With DFT (r2SCAN), we obtain for a (11$\bar{2}$0)-oriented surface of trigonal RaCoO$_6$At (P312) (5.2 Å thick film) a calculated energy gap of 0.73 eV.
With DFT (r2SCAN), we obtain for monoclinic PtPdNi$_2$Si$_2$Ge$_2$ (Pm) a formation energy from the elements of -0.44 eV/atom.
With optB88-vdW, we obtain for a sheet of rhombohedral titanium diselenide (R$\bar{3}$m) (1L) an energy of cleavage of 0.33 J/m².
Calculations on neutral V$_{Ga}$ in rhombohedral Sc$_4$Rh$_2$PtGa (R$\bar{3}$m) (32-atom supercell, elemental reference states) with SG4 (remark: doubtful: it includes the strain energy of another functional's geometry) yield a formation energy of 1.55 eV.
With rVV10, we obtain for Cl$_{S}$ (next to 3 Ta) in trigonal TaSn$_2$S$_2$Se$_4$ (P3m1) (1/8 substitution) an energy of substitution of -0.76 eV.
Calculations on niobium replacing tungsten (Nb_{W}) (next to 6 Te) in V₂W₂S₅Te₃ (P3m1) (site fraction 1/6) with r²SCAN+D3(BJ) yield a length of lattice vector a of 3.306 Å, a c lattice constant of 25.92 Å, an average distance from the dopant site to its 6 nearest neighbors of 2.739 Å and a relative change in mean atomic volume of 0.247 %.
Calculations on the (010) surface of CaSn2Te3 (Immm) (9.4 Å film) with hybrid DFT (HSE06) yield a calculated energy gap of 0.98 eV.
With PBEsol+D3, we obtain for monoclinic ordered Al$_{0.625}$In$_{0.125}$Ga$_{0.25}$P$_{0.25}$As$_{0.75}$ (Cm) a calculated energy gap of 1.14 eV.
With DFT-PBEsol, we obtain for a (11$\bar{2}$0)-oriented surface of rhombohedral ordered In$_{0.5}$Al$_{0.5}$Se (R3m) (9.3 Å thick film) an electron affinity χ of 4.18 eV.
Calculations on the (100) surface of ZrNbGa (I4/mmm) (7.6 Å film) with r²SCAN+SOC yield a DOS within ~0.2 eV of E$_F$ of 0.943 states/eV per atom.
With hybrid DFT (HSE06), we obtain for a neutral S vacancy (next to 3 Cd and 1 Zn) in Cd3ZnS3Se (Amm2) (32-atom cell) a mean outward relaxation of the nearest neighbours around the defect of -0.176 Å and a maximum atomic displacement in the host lattice of 0.722 Å.
Calculations on Au substituting for In in InSiTe3 (P-31m) (1 in 6) with r²SCAN+rVV10 yield a length of lattice vector a of 7.063 Å, a c lattice constant of 7.203 Å, an average distance from the dopant site to its 6 nearest neighbors of 2.937 Å and a relative change in mean atomic volume of -1.551 %.
Calculations on the (010) surface of BaN3Cl (P21/m) (4.4 Å film) with BEEF-vdW yield a calculated energy gap of 4.39 eV.
With SevenNet-0 (machine-learned potential), we obtain for hexagonal Y$_3$NiIn$_3$Sn$_2$ (P$\bar{6}$2m) a Hill shear modulus of 9.88 GPa, an E$_{VRH}$ of 28.02 GPa, an elastic constant C$_{11}$ of 61.60 GPa, an elastic constant C$_{12}$ of 51.52 GPa, an elastic constant C$_{13}$ of 50.45 GPa and an elastic constant C$_{33}$ of 89.20 GPa.
Calculations on Cd$_{Na}$ in tetragonal NaMgSb (P4/nmm) (doped with 6.25% cadmium) with revPBE0 (remark: doubtful) yield a calculated largest E$_g$ near the Fermi energy of 0.640 eV, a calculated occupied-unoccupied gap of 0.640 eV and a net spin magnetisation per cell of 1 Bohr magnetons.
Calculations on a neutral In vacancy in In2Al5Sb7 (I-4m2) (28-atom cell, from the pure elements) with SevenNet-0 (machine-learned potential) yield a formation energy of 1.35 eV.
With DFT-PBEsol, we obtain for a neutral Cu-on-Pd antisite in Pd2CuIn (P4/mmm) (32-atom cell, from the pure elements) a formation energy of 0.89 eV.
With r²SCAN+rVV10, we obtain for a sheet of monoclinic Ge$_2$SnF$_8$ (C2/m) (2 monolayers) a VBM depth below vacuum of 7.38 eV.
With r²SCANh, we obtain for Sn$_{Sc}$ (4-fold site) in monoclinic ordered Sc$_{1.5}$Al$_{1.5}$NO$_3$ (C2/m) (1/6 substitution) a calculated largest E$_g$ near the Fermi energy of 0.780 eV, a calculated occupied-unoccupied gap of 0.500 eV, a net spin magnetisation per cell of 0.997 Bohr magnetons and a maximum local spin moment of 0.259 Bohr magnetons.
Calculations on the (11-20) surface of ScIn3GaN5 (R3m) (3.4 Å film) with DFT-PBEsol yield a VBM depth below vacuum of 4.86 eV.
With MS0, we obtain for neutral V$_{Pd}$ (4-fold site) in tetragonal SrPd$_2$GaSi (P4/nmm) (40-atom supercell) a DOS within ~0.4 eV of E$_F$ of 0.529 states/eV per atom.
Calculations on Ti6Ta2Mo (P-3) with DFT-PBEsol yield a frequency of the lowest Γ-point optical mode (negative values denote imaginary frequencies) of 34.90 cm^-1.
Calculations on the (001) surface of Hf5C4N (I4/m) (9.2 Å film) with HSE03 yield an E$_{vac}$ − E$_F$ of 3.48 eV.
Calculations on the (100) surface of Hg3ZnSe4 (I-42m) (15.0 Å film) with GAM yield an electron affinity χ of 5.41 eV.
With hybrid DFT (HSE06), we obtain for O substituting for N (site 1 of 2) in Zr4AlN3 (P63/mmc) (1 in 18) a DOS within ~0.4 eV of E$_F$ of 0.239 states/eV per atom.
With DFT (r2SCAN), we obtain for rhombohedral ZnSn$_2$Bi (R3m) a length of lattice vector a of 4.390 Å, a c lattice constant of 19.52 Å, a crystal density of 7.827 g/cm^3, a mean NN distance of 2.914 Å and a minimum interatomic distance of 2.804 Å.
With DFT-PBEsol, we obtain for a (100) film of Ca$_2$Cu$_2$Ga (thickness ~8 Å, Mg replacing the outermost Ca atoms) a DOS within ~0.2 eV of E$_F$ of 0.484 states/eV per atom.
With PBEsol+DMFT, we obtain for A15 Nb3Ge (Pm-3n) a largest long-lived d-shell local moment in the paramagnetic state of 0.159 Bohr magnetons and a largest instantaneous d-electron local moment of 1.729 Bohr magnetons.
Calculations on Si$_{Sb}$ (site 2 of 4) in a sheet of ordered Sb$_2$Se$_{1.5}$Te$_{1.5}$ (1/8 substitution) with hybrid DFT (HSE06) (remark: doubtful) yield a VBM depth below vacuum of 5.08 eV.
With DFT-PBEsol, we obtain for Ti$_{Cu}$ in tetragonal copper aluminum telluride (I$\bar{4}$2d) (1/8 substitution) (remark: doubtful) a calculated largest E$_g$ near the Fermi energy of 0.518 eV. In the lab, undoped CuAlTe2 (I-42d) shows a band gap of 2.06 eV (approximate).
Calculations on orthorhombic ordered Mg$_{0.5}$Zn$_{0.5}$Te (Pna2$_1$) with hybrid DFT (HSE06) yield an atomic volume of 31.4 Å3/atom.
Calculations on a (11$\bar{2}$0)-oriented surface of trigonal TiVN (P3m1) (5.8 Å thick film) with DFT-PBEsol yield a specific surface energy of 3.08 J/m².